First-principles data

Q: What does B2GP-PLYP-D3(BJ)//ωB97X-D3(BJ) give for the gas-phase dissociative electron attachment e⁻ + As(OEt)3 → As(OEt)2⁻ + OEt (remark: not checked against measurements; a structure keeps a stray imaginary mode)?
A: The thermodynamic energy threshold E_thr at 0 K is 2.42 eV.